V2Co2GaSb (I-42d)
functional: DFT-r2SCAN
electron density of states mass: 1.0 m_e
effective density of conduction states at 300 K: 2.5e+19 per cm³
distance to the next conduction band: 0.00 eV
hole mass: 1.9 m_e
hole density of states mass: 4.1 m_e
effective density of valence states at 300 K: 2.1e+20 per cm³

ScZr2TaO (P4/mmm)
functional: DFT-r2SCAN
states at the Fermi level per eV per atom of its element (Sc 3d): 0.35
states at the Fermi level per eV per atom of its element (Zr 4d): 0.53
states at the Fermi level per eV per atom of its element (Ta 5d): 0.97
states at the Fermi level per eV per atom of its element (O 2p): 0.017